Sc8Se6Te3S3 (P2/m, #10) / vdW-DF-cx (remark: doubtful: it includes the strain energy of another functional's geometry) / excess enthalpy over a mechanical mixture of R-3m Sc4Se3Te3 and R-3m Sc4Se3S3 21.79 meV/atom